Computed values

formula	space group	case	theory	remark	result
LaF3(0001) surface	-	reaction La(CH3)3* → La vacancy + La(CH3)3(g) at a top La atom (originally bonded to 9 F), surface unit cell of 1.33 nm²	RPBE//r²SCAN+rVV10	not checked against measurements	desorption energy of the etch product 1.68 eV
HNEtMe adsorbed on fluorinated α-Al2O3(0001), with 15.3 bridging F per nm²	-	coverage 0.73 × 10¹⁴ cm⁻², molecular state	rev-vdW-DF2//r²SCAN+rVV10	not checked against measurements	adsorption energy (negative if bound) -0.33 eV
o-HfO2	#29	Mn incorporated on the Hf sublattice (MnHf)	DFT-r2SCAN	this charge state isn't settled	Bader charge of the Mn atom (defect charge +3) 2.13 e
a-InGaZnO4 obtained at a quenching rate of 3 K ps⁻¹	-	O atom (bonded to 1 Ga and 3 Zn; 3.72 Å from the defect) at interstitial H (charge +1; as a hydroxyl; nearest metals Zn at 2.4 Å, In at 2.6 Å, In at 2.7 Å, In at 2.8 Å and In at 2.8 Å)	HSE06 on r²SCAN geometries	such values missed their lab check; a learned potential made the glass	quadrupole coupling C_Q of ¹⁷O 3.36 MHz
hydroxylated α-cristobalite SiO2(101) (single silanols, 4.9 OH/nm²)	-	band of the rock of CH3 bonded to N (mixed with the antisymmetric deformation of CH3 bonded to N; the highest in wavenumber of 3 such; 2 modes per cell) at the reacting site after the step O-H* + HfCp(NMe2)3 → O-Hf(C5H5)(NMe2)2* + HNMe2, 1.6 nm² supercell	DFT-PBEsol	not checked against measurements; the product may have lower forms	infrared intensity (per cell, field normal to the surface) 39 km/mol
R3m InGaZnO4 with 25% of the Ga atoms replaced by Zr (3.1×10²¹ cm⁻³)	-	crystal with separate Ga and Zn layers, neutral dopants in a periodic supercell, undoped r2SCAN lattice parameters, without SOC	HSE06 on r²SCAN geometries	this method missed its lab check; the Fermi level is uncertain	Fermi level above the valence band edge 4.959 eV; rise of the absorption edge 1.970 eV
gaseous MoF(OH)⁻	-	sextet, anion of: fluoro(hydroxo)molybdenum	ωB97M-V//ωB97X-D3(BJ)	the doublet is spin-contaminated, so the true gap may differ much; a ground state's spin is unsure	electronic energy of the doublet relative to the sextet 0.39 eV
isolated neutral He–Pt atom pair	-	state: lowest found, energy reference: free atoms	scalar-relativistic MP2	not checked against measurements; lacks spin-orbit coupling, which matters here	interaction energy (2 Å apart) 0.337 eV; interaction energy (2.2 Å apart) 0.195 eV; interaction energy (2.4 Å apart) 0.109 eV; interaction energy (2.6 Å apart) 0.057 eV
CuAu-ordered Ga0.5Al0.5As	#115	interstitial Ru atom (Ru_{i}), ordered compound, μi set to the pure elements	r²SCAN with HSE06 band edges	a lower state may be missing; not checked against measurements	formation energy with Fermi level in mid gap 2.52 eV; most stable charge with Fermi level in mid gap 0.00 e
O substituting for N in a stack of amorphous HfO2 sandwiched between TiN(001) electrodes	-	6-fold Ti-coordinated site in the electrode, 4.2 Å from interface 1, 8.6×10¹³ cm⁻²	LAK	one site in one model; not checked against measurements	formation energy at the electrode's Fermi level (against O2 molecules and N2 molecules) -1.73 eV
acid hydrolysis of the Si–N bond in the silicon nitride cluster model Si(NH2)(OH)2-NHSiH3 by H3O⁺ in aqueous solution	-	with 3 extra explicit water molecules and 1 M etchant, via an associative route	DLPNO-CCSD(T)/CBS//B3LYP-D4 plus ωB97M-V/SMD solvation	this method missed its lab check; ωB97M-V's Si-N barriers are far below those from measured etch rates	Gibbs energy barrier at 25 °C (largest rise from the reactants or any minimum reached first) 24.3 kJ/mol; log10 of the Eyring rate per bond in s⁻¹ (25 °C, 1 mol/L of etchant) 8.5
HCl adsorbed on fluorinated rutile SnO2(110), with 4.7 terminal F and 4.7 bridging F per nm²	-	coverage 0.78 per nm², intact	r²SCAN+rVV10	-	deformation energy of the surface 0.02 eV; deformation energy of the adsorbate 0.00 eV; interaction energy of the deformed adsorbate and surface -0.36 eV; nonlocal dispersion term of the adsorption energy -0.12 eV; zero-point energy change on adsorption 0.04 eV; highest harmonic wavenumber of the adsorbate 2820 cm-1
a single Cu adatom on Cu(111) with Ti in a quarter of its top layer	-	-	transition-state theory on RPBE with r²SCAN+rVV10's prefactor	not checked against measurements; the added element's arrangement is assumed	rate per path of hopping in the easiest direction (25 °C) 1.7e+07 s⁻¹; rate per path of hopping in the easiest direction (100 °C) 1.9e+08 s⁻¹; rate per path of hopping in the easiest direction (250 °C) 2.9e+09 s⁻¹; rate per path of hopping in the easiest direction (400 °C) 1.3e+10 s⁻¹
amorphous InZnO_x (In/Zn = 1/2)	-	In atom (neighbours O at 2.08, 2.10, 2.14, 2.20 and 2.25 Å; nearest metal Zn at 3.11 Å; 5.16 Å from the defect) at an O vacancy (charge +1; the missing O was bonded to 2 In and 2 Zn; nearest metals In at 1.7 Å, Zn at 2.2 Å, Zn at 2.5 Å, In at 2.6 Å and Zn at 2.9 Å)	HSE06 on r²SCAN geometries	not checked against measurements; a learned potential made the glass; it may ionize in a larger cell; this method's Ga and In couplings were 30 to 70% too small in two measured radicals; the isotropic part lacks core polarization; this form is never the stable one in HSE06	isotropic ¹¹⁵In hyperfine coupling 25.8 MHz; principal ¹¹⁵In hyperfine value (smallest in size) 25.3 MHz; principal ¹¹⁵In hyperfine value (middle in size) 25.6 MHz; principal ¹¹⁵In hyperfine value (largest in size) 26.6 MHz
Sc2Rh5GaB2	P4/mbm	r2SCAN structure	r²SCAN + Boltzmann transport with a constant mean free path	not checked against measurements	transverse orbital magnetoresistance Δρ/ρ (averaged over three axes, with field times mean free path at 100 T nm) 3.0 %; transverse orbital magnetoresistance Δρ/ρ (averaged over three axes, with field times mean free path at 1000 T nm) 71 %; longitudinal orbital magnetoresistance Δρ/ρ (averaged over three axes, with field times mean free path at 100 T nm) 1.6 %; longitudinal orbital magnetoresistance Δρ/ρ (averaged over three axes, with field times mean free path at 1000 T nm) 36 %
the aqueous oxidation of the In-As bond of In(OH)2(H2O)-AsH2 (a cluster model of InAs) by Br2	-	3 further explicit waters, etchant at 1 mol/L, multistep oxidation	r²SCAN-D4/SMD//B3LYP-D4	this method missed its lab check; another path, with a much lower barrier, may be taken instead; rough, as its top isn't a saddle; the metal has fewer neighbors than in many solids, so may react far more easily than its film; the metal may hold too few waters; ωB97M-V's barriers on metals are below measured ones	Gibbs energy barrier at 25 °C (largest rise from the reactants or any minimum reached first) 22.3 kJ/mol; log10 of the Eyring rate per bond in s⁻¹ (25 °C, 1 mol/L of etchant) 8.9
Pd2Si	#189	randomly distributed Si vacancies, 17% of Si sites, equivalent to 5.8 per 100 total lattice sites	DFT-PBEsol	many defects may have changed form on relaxing; a cell changed shape, which a film might not allow	shortest distance from Si to the nearest Si 3.05 Å; shortest distance from Si to the nearest Pd 2.30 Å; shortest distance from Pd to the nearest Pd 2.57 Å
reaction of liquid water with Ge(SiH3)3-H (a cluster model of SiGe) that breaks the Ge-H bond	-	direct mechanism in pure water, no adduct, 3 extra explicit H2O	LC-ωPBE-D3(BJ)/SMD//B3LYP-D4	this method missed its lab check; the change with temperature is unreliable; ωB97M-V's barriers for Ge and SiGe are far above those from measured etch rates	log10 of the Eyring rate per bond in s⁻¹ (80 °C, in pure water) -17.8; log10 of the Eyring rate per bond in s⁻¹ (160 °C, in pure water) -13.5
the reaction dmap* + H2O* → Hdmap* + OH* on Ni(111)	-	Hdmap: 1-dimethylamino-2-propanol, dmap: 1-dimethylamino-2-propoxide	r²SCAN+rVV10//rev-vdW-DF2	the same calculation in rev-vdW-DF2 missed its lab check	activation barrier from the separately adsorbed reactants 0.59 eV
adsorbed Al(CH3CH(CH2)CH3) fragment on the mixed Al–Co-terminated (110) facet of CoAl	-	-	rev-vdW-DF2	-	shortest bond from adsorbate Al to surface Co 2.37 Å; shortest bond from adsorbate Al to surface Al 2.78 Å; Al-C bond length within the adsorbate 1.98 Å; longest C-C bond length within the adsorbate 1.54 Å
the gas-phase dissociative ionization e⁻ + IrF2Cl2 → IrF2Cl⁺ + Cl + 2 e⁻	-	-	B2GP-PLYP-D3(BJ)//ωB97X-D3(BJ)	not checked against measurements; a ground state's spin is unsure	thermochemical threshold energy at 0 K 12.86 eV
gaseous PdCpF	-	name: (cyclopentadienyl)fluoropalladium	B2GP-PLYP-D3(BJ)//ωB97X-D3(BJ)	not checked against measurements; a ground state's spin is unsure; spin-contaminated	vertical ionization energy 8.41 eV
In–Sb bond cleavage in In(OH)2(H2O)-SbH2 (a cluster model of InSb) by HCl in aqueous solution	-	microsolvated by 3 additional H2O, c(preassociated etchant) = 1 mol/L, entering ligand first adds to the metal center	LC-ωPBE-D3(BJ)/SMD//B3LYP-D4	this method missed its lab check; the change with temperature is unreliable; the metal has fewer neighbors than in many solids, so may react far more easily than its film; the metal may hold too few waters; ωB97M-V's barriers on metals are below measured ones	log10 of the Eyring rate per bond in s⁻¹ (80 °C, 1 mol/L of preassociated etchant) -4.7
amorphous In-Ga-Zn-O (In:Ga:Zn = 1:3:2)	-	O atom (bonded to 3 Ga and 1 Zn; 3.44 Å from the defect) at an O vacancy holding two H (charge +2; as one H on metal and a hydroxyl; the missing O was bonded to 2 Ga and 1 Zn; nearest metals Ga at 1.7 Å, Zn at 1.9 Å, Ga at 2.5 Å, Ga at 3.1 Å and In at 3.5 Å)	LAK on r²SCAN geometries	such values missed their lab check; a learned potential made the glass	quadrupole coupling C_Q of ¹⁷O -1.42 MHz
aqueous cleavage of the Si-O bond of SiF-O at a corner of the cage Si4O6, whose other corners bear H (a cluster model of SiO2) by H3PO4	-	with 3 extra explicit water molecules and 1 M etchant, via an associative route	ωB97M-V/SMD//B3LYP-D4	this method missed its lab check	electronic energy of the reactant complex relative to the separated reactants -29.9 kJ/mol; electronic energy of the first transition state relative to the separated reactants (Si-O forms) -30.7 kJ/mol; electronic energy of the first intermediate relative to the separated reactants (adduct) -45.7 kJ/mol; electronic energy of the second transition state relative to the separated reactants (Si-O forms) -26.0 kJ/mol; electronic energy of the second intermediate relative to the separated reactants (adduct) -60.9 kJ/mol; electronic energy of the third transition state relative to the separated reactants (H transfer) -49.9 kJ/mol
Nb2InC MAX phase	-	at the r2SCAN equilibrium geometry	PBEsol + Boltzmann transport with a constant mean free path	the same calculation in r2SCAN missed its lab check	ordinary weak-field Hall coefficient at 295 K (negative if electron-like) (field along a) -1.81 ×10⁻¹⁰ m³/C; ordinary weak-field Hall coefficient at 295 K (negative if electron-like) (field along c) -0.494 ×10⁻¹⁰ m³/C; ordinary weak-field Hall coefficient at 295 K (negative if electron-like) (averaged over directions) -1.37 ×10⁻¹⁰ m³/C
GeTe	#160	polar rhombohedral structure, in tension along [0001], other stresses relaxed	DFT-r2SCAN	-	transverse strain (perpendicular to the load and to [2-1-10], at 8.8% tensile strain) -1.3 %; transverse strain (perpendicular to the load and to [2-1-10], at 10% tensile strain) -1.5 %; transverse strain (perpendicular to the load and to [2-1-10], at 11% tensile strain) -1.6 %; transverse strain (perpendicular to the load and to [2-1-10], at 12.5% tensile strain) -1.8 %; transverse strain (perpendicular to the load and to [2-1-10], at 15% tensile strain) -2.2 %
rock-salt ZrN	#225	Ge incorporated on the Zr sublattice (GeZr)	DFT-r2SCAN	not checked against measurements	isotropic principal value of the elastic dipole (positive if it expands the crystal) 2.4 eV
o-phase Hf0.5Zr0.5O2(100) on an amorphous SiO2 layer	-	Zr atom (bonded to 6 O at 2.03 to 2.23 Å; 2.5 Å from the defect's centre; 1.0 Å into the orthorhombic Hf0.5Zr0.5O2 from the interface) at an O vacancy (charge 0; 0.3 Å into the orthorhombic Hf0.5Zr0.5O2 from the interface) in a stack	r²SCAN ΔSCF on HSE06 geometries	atoms' shifts narrowly missed their lab check; one small model of the interface; the alloy is an ordered stand-in	core-level Zr 3d binding-energy shift (relative to the same atom without the defect) -0.33 eV
a single Cl adatom on bare TiN(100)	-	-	r²SCAN+rVV10	the program warned about an electronic state	distance to the nearest Ti atom (at its lowest site) 2.34 Å; height above the clean surface's outermost atom (at its lowest site) 2.42 Å; Bader charge (at its lowest site) -0.70 e; magnitude of its Hirshfeld spin moment (at its lowest site) 0.00 μB
the gas-phase dissociative electron attachment e⁻ + InH2I → InH2⁻ + I	-	-	PBE0-D3(BJ)//ωB97X-D3(BJ)	not checked against measurements	thermochemical threshold energy at 0 K 1.75 eV
an isolated pair of neutral In and Sb atoms	-	lowest electronic state found, classical scattering by the repulsive part of the potential, by centre-of-mass energy	scalar-relativistic MP2	not checked against measurements; less sure, as one determinant describes the pair poorly	momentum-transfer cross section (at 300 eV) 3.59 Å²